Simulation summary

Crystal & System & Method & Remark & Result \\
\hline
H-transfer step from adsorbed CH2CCH to the Ru(10-11) surface, CH2CCH* → CHCCH* + H* & - & optB88-vdW//rev-vdW-DF2 & the same calculation in rev-vdW-DF2 missed its lab check & activation barrier from the adsorbed reactant 0.40 eV \\
CH3CH2OH* → CH2CH2OH* + H* on Mo(110) precovered with 10.7 F/nm² & surface cell area 1.12 nm² & rev-vdW-DF2 & this method missed its lab check on clean surfaces' barriers; the layer has a lower arrangement that the search missed; the layer rearranges into a higher form than its reference, and a lower one may exist & activation barrier from the adsorbed reactant 0.94 eV; reverse activation barrier from the separately adsorbed products 1.04 eV; energy of the transition state less that on the clean surface, both relative to the gas -0.04 eV \\